Calculated properties

ZnCdHg2SeTe3 in Pmm2, orthorhombic by DFT-PBEsol → formation enthalpy -0.29 eV per atom
MgCd4Se4S in P1 by DFT-HSE06 → formation enthalpy -0.90 eV per atom
Sc2SiSe in R-3m, rhombohedral by DFT-r2SCAN → in-plane ρλ product 37.99 10⁻¹⁶ Ω m², ρ × λ parallel to the c axis 52.19 10⁻¹⁶ Ω m²
Ba2GaAl in R3m, rhombohedral, +1.5% biaxial strain in the (0001) plane by DFT-r2SCAN (remark: doubtful) → average electron speed at the Fermi level 2.541 10⁵ m/s
CaCdSi in F-43m, cubic, on the lattice of CaMgSi by DFT-r2SCAN → average nearest-neighbour interatomic distance 2.917 Å, average Cd-site bond length (4 nearest neighbors) 2.917 Å
Sr2CdC3N6 in C2/m, monoclinic by DFT-PBEsol → theoretical band gap Eg 2.85 eV
Li2AlIrO4 in P2/m, monoclinic, +2% biaxial strain in the (100) plane, other dimensions held by DFT-PBEsol → lowest zone-center optical phonon frequency (negative if imaginary) 99.64 cm-1, orientationally averaged electronic relative permittivity εr,∞ 4.593, n∞ (orientational average) 2.143
BeZn4S5 in I-4m2, tetragonal, -1.2% biaxial strain in the (001) plane by DFT-PBEsol → elastic strain energy 1.742 meV per atom, mean in-plane stress σ∥ (positive = tensile) -1.298 GPa